{"formula": "La₂AgN(130) surface", "sg": "Cmcm", "xc": "DFT (r2SCAN)", "work function Φ [eV]": 2.80}